Ga2MnSe4 (#121)
functional: MGGAC
magnetic moment: 0.00 μB/atom

GaHgZnKSe4 (#82)
functional: DFT (PBEsol)
average volume per atom: 27.8 Å³/atom

AsOF (#33)
functional: evGW0@PBEsol
computed E_g^dir: 6.962 eV

Al3GaBAs5 (#160), +0.75% biaxial strain in the (0001) plane
functional: hybrid DFT (HSE06)
lowest zone-centre optic mode frequency (negative when imaginary): 50.93 cm⁻¹